Simulation summary

Within DFT-r2SCAN, AgCuF6 in P312 (+2.4% shear strain between [11-20] and [1-100]) is found to have a magnetic moment per atom of 0.00 Bohr magnetons per atom.

Within DFT-PBEsol, tetragonal B4AsSb3 in I-42m is found to have a ΔHf of 0.30 eV atom⁻¹.